DFT results

Compound; Case; Functional; Remark; Result
single H substituting for one O in amorphous Ga–Sn oxide of composition Ga:Sn = 1:1; mean across sites; DD-PBE0; "a learned potential made the glass; not checked against measurements; some of its traps are shallow in r2SCAN, and may ionise in a larger cell; at some sites another trap is over 1 eV lower"; "E_c − ε(+/-) -0.13 eV; E_CBM − ε(+1/-1), with any energy-lowering hop made in each charge state -0.31 eV"
substitutional N on the O site in amorphous In-Ga-O (In:Ga = 1:5); at the oxygen site bound to gallium at 1.86 and 1.89 Å and to indium at 2.08 Å before defect formation; HISS; "a learned potential made the glass; not checked against measurements, and a related check on crystals missed; a single hole may be bound too weakly; one site in one model"; "E_c − ε(0/-) 1.35 eV; ε(0/-) − E_v 2.90 eV"
Cl on O's site in amorphous Ga-Zn oxide (Ga:Zn = 2:1); mean over sites; r²SCAN; "a learned potential made the glass; not checked against measurements; some of its traps are shallow in r2SCAN, and may ionise in a larger cell"; E_c − ε(+/-) -0.38 eV
an O vacancy holding one H in amorphous In-Nb oxide (In:Nb = 5:1); mean over sites; HSE; "a learned potential made the glass; not checked against measurements; the RPA puts such levels lower in energy; single trapped electrons weren't searched, and may be lower in hybrids; some of its traps are shallow in r2SCAN, and may ionise in a larger cell"; "E_c − ε(+/-) -0.71 eV; E_CBM − ε(+1/-1), with any energy-lowering hop made in each charge state -0.95 eV"